First-principles data

HfO$_2$, hafnium recoil atom, monoclinic (baddeleyite), β = 99° with a < b < c, 7-coordinated by O, N = 192, T = 0 K, recoil direction d = [0.39 -0.19 -1], 57° from the direction to a bonded neighbour, 1.2 Å miss distance from the O atom 3.5 Å ahead, one trajectory, recoil energy 42.8 eV by RPBE on r2SCAN geometries (remark: not checked against measurements; may be off, as a trajectory didn't conserve energy well) → potential energy over the perfect crystal's (at the trajectory's highest frame) 29.41 eV